Within RPA@r2SCAN, the lithium titanium tin nitride Li4TiSnN4 [C2/m, #12] (remark: doubtful: the cell and its end members may not have kept one structure) is found to have an energy of mixing from Li2TiN2 and Li2SnN2 in the P-3m1 structure of 55.71 meV/atom.